Calculated properties

| formula | system | theory | remark | result |
|---|---|---|---|---|
| sapphire (alumina) | vacancy–zinc defect pair (Vac_{O}–Zn_{Al}), charge 0, spin 1/2, about C1 symmetry, nucleus: Zn with 4 O at 1.96 to 2.17 Å, part of the defect and with the most spin | HSE06 | the isotropic part lacks core polarization | ⁶⁷Zn isotropic hyperfine interaction A_iso 218 MHz; axial hyperfine parameter b(⁶⁷Zn) (where A∥ = a + 2b) 11.2 MHz |
| NH2/H-terminated Si(100)-(2×1) (one of each per dimer, all NH2 on the same side of the dimer row) | band of the rock of CH2 bonded to C and N (mixed with the rock of CH3 bonded to C; one mode per cell) at the reacting site after the step N-H* + Hf(NEtMe)4 → N-Hf(NEtMe)3* + HNEtMe, cell covering 1.2 square nanometres | rev-vdW-DF2 | the product may have lower forms | vibrational frequency in the harmonic approximation 768 cm-1 |